F-terminated m-HfO₂(-111) (18.3 F nm⁻²), surface Hf atom (bonded to 3 O and 3 F, and to Cl of the adsorbate; 2.1 Å below the adsorbate-free surface's top heavy atom) beside intact adsorbed TiCl4, θ = 0.76 nm⁻² by r2SCAN ΔSCF on r2SCAN+rVV10 geometries (remark: its lab check passed, but had no case like this; the surface is metastable, as it has a lower form; partly dissociated, with a bond stretched by over 18%; its calibration, in a metal, may not carry over; a bond of the surface opens; less sure for a transition metal in a compound) => BE(Hf 4f7/2) relative to E_vac of the surface prior to adsorption (single-line experimental calibration) 24.59 eV